When the (001) surface of LiFeSn$_2$O$_6$ (C2/c, monoclinic) (film 11.0 angstroms in thickness) is calculated with r2SCAN+rVV10 (remark: not the ground state; doubtful: it includes the strain energy of another functional's geometry), the surface energy is 1.38 J/m2.